[HSE06-D3(BJ)//r2SCAN+rVV10] β-Si3N4(0001) slab with 6.0 NH2 and 6.0 NH surface sites per nm², reaction N-TaCl4* + N2H4 → N-TaCl3(NHNH2)* + HCl (co-reactant's ligand exchange; following N-H* + TaCl5 → N-TaCl4* + HCl; the grafted Ta is bonded to one N of the surface; one surface proton has also moved), 1.50 nm² cell (remark: r2SCAN+rVV10 missed its lab check on barriers; a higher saddle may lie on the way; other bonds change too; the path ends above the lowest product, and the step's own rise may be far lower): overall energy barrier including desorption (largest rise from any state to a subsequent one) = 2.18 eV
[HSE06-D3(BJ)//r2SCAN+rVV10] α-cristobalite SiO2(101) terminated by 4.9 non-geminal single silanol groups per nm², reaction O-Ru(C5H5)(CO)2* + H2O → O-Ru(OH)(CO)2* + CpH (co-reactant's ligand exchange; following O-H* + RuCpEt(CO)2 → O-Ru(C5H5)(CO)2* + C2H6; the grafted Ru is bonded to one O of the surface), 1.63 nm² cell (remark: r2SCAN+rVV10 missed its lab check on barriers; the path ends above the lowest product, and the step's own rise may be far lower): overall energy barrier including desorption (largest rise from any state to a later one) = 3.13 eV
[RPBE//r2SCAN+rVV10] Ti(0001) with 3.4 I per nm² on its terrace, etch step *TiI + *I → TiI2(g) (the Ti is an adatom, and takes I from the terrace), 1.19 nm² cell (remark: not checked against measurements; its electronic state is in doubt; r2SCAN+rVV10's magnetism here may be an artefact; the open-shell product is less sure; the saddle may be that of another motion): overall barrier including desorption (largest rise from any state to a later one) = 3.79 eV
[rev-vdW-DF2] outdiffusion of phosphorus at the IrSi(011) surface with Si termination, axes b < a < c, 1.3 P atoms/nm², from its most stable site 2.15 to 4.3 Å deep to that up to 2.15 Å deep (remark: not checked against measurements; a whole plane shifted sideways, so it may depend on the slab's size; the saddle leads to a state with a displaced host atom): overall electronic energy barrier (w/o ZPVE) = 0.83 eV, zero-point energy correction to the barrier = -0.03 eV, kinetic prefactor (300 °C) = 7.9e+12 s⁻¹
[rev-vdW-DF2//r2SCAN+rVV10] α-Al2O3(1-102) covered by 4.1 terminal OH and 4.1 bridging OH groups per nm², etch step *Al + *OH + HCl(g) + H2O(g) → *Al-Cl + H2O(g) + H2O(g) (HCl turning OH into H2O, with H2O as the proton's relay), 1.22 nm² cell (remark: not checked against measurements; a better way to the gas may need less; no saddle was found; the barrier from the intact adsorbed state is unknown; the path is probably at a poor site): overall energy barrier (largest increase from any state to a subsequent one, including desorption) = 2.04 eV
[rev-vdW-DF2//r2SCAN+rVV10] HfF4 surface with (100) orientation, ligand transfer F* + CCl4 → Cl* + CFCl3, which hands Cl to a top Hf atom (originally bonded to 6 F), 1.52 nm² cell (remark: r2SCAN+rVV10 missed its lab check on barriers; a more strongly bound state lies off this path): overall barrier including desorption (largest rise from any state to a later one) = 0.45 eV
[RPBE//r2SCAN+rVV10] hydroxylated β-Ga2O3(010), with 5.8 terminal OH and 5.8 bridging OH per nm², reaction O-H* + SnMe(NMe2)3 → O-SnMe(NMe2)2* + HNMe2 (first ligand exchange), 1.37 nm² cell (remark: r2SCAN+rVV10 missed its lab check on barriers; a barrierless path may exist; the path ends above the lowest product, and the step's own rise may be far lower): overall energy barrier including desorption (largest rise from any state to a later one) = 1.57 eV
[BEEF-vdW on rescaled rev-vdW-DF2 geometries] O out-diffusion at the Mo/Si-terminated (110) face of tetragonal MoSi2, 1.9 O atoms/nm², from its most stable site up to 2.15 Å deep to that on the surface (remark: not checked against measurements; a host atom moved far off its site): overall electronic energy barrier (w/o ZPVE) = 0.00 eV